When an O atom (neighbours Ga at 1.85 Å (which has 4 O), In at 2.09 Å (5 O), In at 2.23 Å (5 O); 2.83 Å from the defect) at an O vacancy (charge +2; the missing O was bonded to 3 In and 1 Ga; nearest metals In at 2.2 Å, Ga at 2.2 Å, In at 2.4 Å, In at 2.9 Å and Zn at 3.5 Å) in a-InGaZnO4 is calculated with LAK with a full core hole on r2SCAN geometries (remark: such values missed their lab check; a learned potential made the glass), the shift of the onset of the O K-edge absorption (relative to the same atom without the defect) is -0.15 eV and the shift of the centroid of the O K-edge absorption (relative to the same atom without the defect) is 0.18 eV.